tetragonal BaNb4O6(001)/hexagonal Si3N4(10-10) interface; r2SCAN+rVV10 with HSE06 band edges (remark: this method failed a lab check: a barrier's change between two metals on one substrate); electron barrier: 2.24 eV; hole barrier: 3.56 eV
interface between RuAl(110) and tetragonal zirconia-type HfO2(101); r2SCAN+rVV10 with HSE06 band edges; electron barrier: 2.37 eV
L12 Ni3Si(110)/orthorhombic LaInO3(001) interface; r2SCAN+rVV10 with HSE06 band edges (remark: this method failed a lab check: a barrier's change between two metals on one substrate); electron barrier: 1.66 eV; hole barrier: 2.69 eV
monolayer MoTe2 on Mo(111); r2SCAN+rVV10 with HSE06 band edges (remark: this method failed a lab check: a barrier's change between two contacts, against spectra); electron barrier: 0.605 eV; hole barrier: 0.771 eV